Compound  Space group  Method  Remark  Heat of formation [eV/atom]  experiment
Ti3ZrO  Pm-3m  vdW-DF2  -  -1.1  -
rhombohedral Al₆BAs₇  R3m, rhombohedral  HSE06  doubtful: it includes the strain energy of another functional's geometry  -0.5  -
tetragonal ZnRb₂GeSe₄  P4₂/mcm, tetragonal  r²SCAN  -  -0.8  -
orthorhombic CBrN  Pmmn, orthorhombic  rVV10  -  0.3  formation enthalpy 33.58 kcal/mol, or 0.4854 eV/atom (298 K)
tetragonal CuFr₂Br₅  P4/mmm, tetragonal  GGA-PBEsol  -  -1.1  -
cubic WMoBa₂O₆  Fm3̄m, cubic  MS-PBEl  -  -2.3  -
monoclinic MoCr₂WZr₂  C2/m, monoclinic  r²SCAN  -  0.0  -
tetragonal NbU₂  I4/mmm, tetragonal  GGA-PBEsol  -  0.1  -